Simulation summary

* LiLaSb (P4/nmm): r²SCAN+rVV10 bulk elastic modulus 48 GPa
* γ-Nb4N3: r2SCAN bulk elastic modulus 301 GPa
* GdPt2In5Sn2 (I4/mmm): r2SCAN bulk elastic modulus 84 GPa
* Ta3Nb5 (P4/mmm): r2SCAN bulk elastic modulus 184 GPa
* CrPd5As (P4/mmm): r2SCAN bulk elastic modulus 160 GPa
* Sr2Fe2O5 (Pbam): r²SCAN+rVV10 bulk elastic modulus 125 GPa
* TiNbIr2 (P4/mmm): r2SCAN bulk elastic modulus 261 GPa
* Lu4Hf3O12 (P-1): r2SCAN bulk elastic modulus 182 GPa